First-principles data

With DFT (PBEsol), we obtain for CaTaNO2 in P4mm a volume of 13.1 Å³/atom.
Calculations on Rh2B3 in P6_3/mmc with DFT-LDA yield a volume of 9.4 Å³/atom.